DFT results

Task: estimate the transition-state theory on optB88-vdW//r2SCAN+rVV10 result for the reaction Ru(EtCp)(dmpd) → C14H19Ru* + H* (by C-H scission; Ru(EtCp)(dmpd) = (2,4-dimethylpentadienyl)(ethylcyclopentadienyl)ruthenium) at a full inhibitor layer of butanethiol (bound by BuSH → C4H9S* + ½ H2; 5.7 per nm²) on pristine Ru(0001) (10 Pa gas pressure, 1.57 nm² cell) (remark: not checked against measurements; a surface atom is drawn up, over an unknown barrier; from a constrained structure, not a true saddle; with estimated vibrations).
Answer: Arrhenius activation energy at 250 °C, relative to the adsorbed state 4.98 eV, log10 of the forward rate constant from the adsorbed state (s⁻¹) at 250 °C -34.0 and decadic logarithm of the reaction probability per incident molecule at 250 °C -47.3